First-principles data

With rVV10, we obtain for C$_{10}$H$_{10}$Br$_2$N$_2$ (space group P$\bar{1}$, triclinic) (under an applied pressure of 2 GPa) a hole mass (harmonic mean over directions) of 2.450 m_e.

Calculations on ordered In$_{0.5}$Ga$_{0.5}$S$_{0.5}$Se$_{0.5}$ (space group Pmn2$_1$, orthorhombic) ((001) in-plane biaxial strain of +2%) with DFT-LDA (remark: doubtful: it relaxed to a cell whose proportions differ from the given one's by over 8%) yield a hole mass (harmonic mean over directions) of 0.510 m_e, an energy relative to the unstrained cell of 3.856 meV/atom and a mean in-plane stress, positive in tension of 1.339 GPa.

With GLLB-SC, we obtain for vacancy-ordered double perovskite caesium hexachloroplatinate (under uniaxial strain of -0.8% in the [110] direction) (remark: doubtful) a hole mass (harmonic mean over directions) of 4.429 m_e.

With r2SCAN meta-GGA, we obtain for KBe$_2$BO$_3$Cl$_2$ (space group R32, rhombohedral) a hole mass (harmonic mean over directions) of 2.074 m_e.

Calculations on ordered CdSe$_{0.75}$Te$_{0.25}$ (space group Cm, monoclinic) ((100) biaxial strain, ε$_∥$ = +2.4%, ε$_⊥$ = 0) with GGA-PBEsol (remark: doubtful: the gap is so narrow that the bands may be inverted) yield a hole mass (harmonic mean over directions) of 0.123 m_e.

Calculations on C$_5$H$_5$FBrN (space group P2$_1$/m, monoclinic) with r2SCAN+D3(BJ) (remark: doubtful) yield a hole mass (harmonic mean over directions) of 2.466 m_e.

With GGA-PBEsol, we obtain for In$_5$AlP$_6$ (indium aluminum phosphide) (space group Pm, monoclinic) ((010) in-plane biaxial strain of +0.75%) a hole mass (harmonic mean over directions) of 0.157 m_e, an energy relative to the unstrained cell of 1.138 meV/atom and a mean in-plane stress, positive in tension of 1.005 GPa.

Calculations on LaAlF6 (space group Fm-3m) (+1% uniaxial strain along [110]) with HSE06 hybrid DFT (remark: doubtful) yield a hole mass (harmonic mean over directions) of 5.843 m_e.

With GGA-PBEsol, we obtain for PbSi$_4$C$_5$ (space group Cm, monoclinic) a hole mass (harmonic mean over directions) of 0.613 m_e.

With r2SCAN+rVV10, we obtain for C$_6$H$_6$BrN (space group P2$_1$/m, monoclinic) (under an applied pressure of 6 GPa) (remark: doubtful) a hole mass (harmonic mean over directions) of 2.557 m_e.

Calculations on Sc$_3$O$_4$Br (space group P4/mmm, tetragonal) with mTASK (remark: doubtful) yield a hole mass (harmonic mean over directions) of 0.947 m_e.

Calculations on LaLiCdAs$_2$ (lanthanum lithium cadmium arsenide) (space group P3m1, trigonal) ((0001) in-plane biaxial strain of -0.75%) with WC yield a hole mass (harmonic mean over directions) of 0.230 m_e.